r2SCAN+D3(BJ)-ATM run on BaSr2Sc2O6 (I4/mmm) finished: mh* (harmonic average over directions) = 1.361 m0
HSE06 run on monoclinic Ca6S5 (C2/m), neutral S vacancy (VS) (site 2 of 3), 33-atom simulation cell, S-rich chemical potentials (remark: doubtful: it includes the strain energy of another functional's geometry) finished: defect formation energy = 4.96 eV
HSE06 run on B1 MgO, Y incorporated on the Mg sublattice (YMg), 1-in-27 replacement finished: calculated largest energy gap near the Fermi level = 6.050 eV, calculated energy gap between occupied and unoccupied states = 0.000 eV [experiment: undoped MgO (magnesia, Fm-3m): band gap = 7.8 eV]
PBEsol run on La2YSb2 (P4/mbm) finished: volume = 30.3 Å3/atom
r2SCAN run on ZrRu2SiGe (I4mm) finished: theoretical density = 8.164 g/cm3, average nearest-neighbor distance = 2.487 Å, cell length a = 4.114 Å, lattice constant c = 9.472 Å, mean nearest-neighbour (NN) distance of silicon for a coordination number of 5 = 2.336 Å, mean nearest-neighbour (NN) distance of germanium for a coordination number of 5 = 2.411 Å
TM run on cubic AgTeF6(1 1 0) surface (Fm-3m), film thickness 9.1 Å (remark: doubtful) finished: workfunction = 6.34 eV
PBEsol run on tetragonal Zr4RhGe (I422) finished: formation energy from the elements = -0.66 eV per atom
SevenNet-0 (machine-learned potential) run on orthorhombic FeRuCo6Ni6 (Amm2) finished: modulus of rigidity (Hill average) = 55.81 GPa, modulus of elasticity (Hill average) = 153.5 GPa, maximum zone-centre phonon frequency ω_max of the modelled cell = 263.8 cm^-1, formation energy referenced to the I4mm phases of RuCo3Ni3 and FeCo3Ni3 = -13.31 meV atom⁻¹, Hill-averaged Poisson ratio = 0.375, longitudinal wave velocity of the polycrystalline aggregate = 5.509 km/s
HSEsol run on Ba2Zr3O8 (C2/m), (110) surface, 5.7 Å film finished: electron affinity χ = 1.23 eV
r2SCAN run on rhombohedral V7Al (R-3m), Ge incorporated on the Al sublattice (Ge_{Al}), 1-in-4 replacement finished: substitution energy E_sub = -0.38 eV
PBEsol run on lithium niobite (LiNbO2), Mg incorporated on the Nb sublattice (MgNb), 1-in-8 replacement (remark: doubtful) finished: total spin magnetic moment of the cell = 0.250 μB, maximum spin magnetic moment on a single atom = 0.033 μB
r2SCAN+rVV10 run on rhombohedral Ge2O3 (R-3), 2D sheet, 1-layer finished: electron affinity χ = 1.95 eV
r2SCAN run on KBaHgSb (F-43m), (110) surface, 5.8 Å film finished: electron affinity χ = 1.94 eV
HSE06 run on monoclinic In2GaP2Sb(0 1 0) surface (Cm), film thickness 8.4 Å finished: calculated bandgap = 1.69 eV
mBEEF run on trigonal Ba5V5O14 (P-3m1), S incorporated on the vanadium sublattice (S_{V}) (site 2 of 3), 1-in-5 replacement finished: DOS near EF (about ±0.4 eV) = 0.153 states/eV per atom, spin polarisation near the Fermi level = 99.76 %, total spin magnetic moment of the cell = 6 μB, maximum spin magnetic moment on a single atom = 2.242 μB
PBEsol run on tetragonal HfNbIn (I4mm) finished: formation energy from the elements = -0.05 eV per atom
rev-vdW-DF2 run on HfTi2Te2Se4 (C2/c) finished: calculated bandgap = 0.00 eV
HSE12s run on monoclinic In2Ga2N3As (Cm), neutral In vacancy (VIn) (next to 2 N), 32-atom supercell finished: DOS near EF (about ±0.4 eV) = 0.030 states/eV per atom
TASK run on Ag4B4TeSSe6 (P1) finished: conduction-band effective mass = 0.36 m0
PBEsol run on monoclinic FeNi3B2 (C2) finished: cell length a = 6.490 Å, lattice parameter b = 4.935 Å, lattice constant c = 6.500 Å, cell angle beta (conventional cell) = 99.32 °
GAM run on Ca3YZr2N6, (010) film, about 10 Å thick ({11-20} on the underlying hexagonal axes), with Cd for the outermost Ca finished: workfunction = 4.87 eV
HSE06 run on hexagonal CaLaNi4Ge2 (P-6m2), neutral native La interstitial (La_{i}), 32-atom supercell finished: DOS near EF (about ±0.4 eV) = 0.518 states/eV per atom
HSE06 run on tetragonal In4BiTe2 (I41/amd), Sn incorporated on the Bi sublattice (SnBi), 1-in-4 replacement (remark: doubtful: it includes the strain energy of another functional's geometry) finished: substitution energy E_sub = 0.13 eV
PBEsol+DMFT run on AlB2-type CrB2 finished: max. long-lived d moment (PM state) = 1.055 μB, instantaneous d-shell moment (maximum over sites) = 2.146 μB
r2SCAN run on YScN2 (C2/m) finished: cell length a = 10.50 Å, lattice parameter b = 4.732 Å, lattice constant c = 9.389 Å
PBEsol run on Y2ScInN4 (Pmm2), neutral Sc-on-Y antisite (site 1 of 2), 32-atom cell, from the pure elements finished: defect formation energy = -0.27 eV
LDA run on hcp Cu, at a (0001) biaxial strain of +1.5% finished: DOS near EF (about ±0.4 eV) = 0.308 states/eV per atom
PBEsol run on trigonal MgLaCu2Ga2 (P-3m1) finished: incompressibility = 84 GPa
r2SCAN run on orthorhombic Ti2Pd3(1 1 0) surface (Cmcm), film thickness 13.3 Å finished: workfunction = 3.95 eV
PBEsol run on monoclinic Al2Si2SO5 (Cm) (remark: doubtful) finished: conduction-band effective mass = 1.27 m0
optB88-vdW run on Hf2TaSe4Te2 (P3m1) finished: DOS near EF (about ±0.4 eV) = 0.330 states/eV per atom
r2SCAN+SOC run on tetragonal LaSc2Al3(1 1 0) surface (P4/mmm), film thickness 7.3 Å finished: surface formation energy = 1.21 J m-2